Calculated properties

compound & system & theory & remark & result \\
\hline
amorphous Si3N4 with 4.3 NH2 and 4.3 NH per nm² & reaction N-H* + Ru(EtCp)2 → N-Ru(EtCp)* + EtCpH (Ru(EtCp)2 = bis(ethylcyclopentadienyl)ruthenium) at a full inhibitor layer of benzotriazole (bound by benzotriazole + NH2* → C6H4N3* + NH3; 3.4 per nm²), 1.16 nm² cell, gas at 10 Pa & transition-state theory on HSE06-D3(BJ)//r2SCAN+rVV10 & not checked against measurements; a structure isn't fully relaxed; from a constrained structure, not a true saddle; its edge-sharing tetrahedra may be unusually reactive; one patch of a glass that a learned potential made; the slab has a lower form; with estimated vibrations & Arrhenius activation energy of the reaction from the adsorbed state at 250 °C 6.67 eV; log k (base 10, k in s⁻¹) for the surface reaction from the adsorbed state at 250 °C -51.3; log10 of the probability of reaction per gas-surface collision at 250 °C -63.5 \\
Pd substituted at the W position in non-crystalline WN & arithmetic mean over sites & PBEsol on r2SCAN geometries & not checked against measurements; a learned potential made the glass; some hops differ from the host atom's; only 2 sites gave a value; sites were chosen for an easy hop of the host's atom & relative activation energy for vacancy hopping vs W (barrier difference less binding) -1.06 eV \\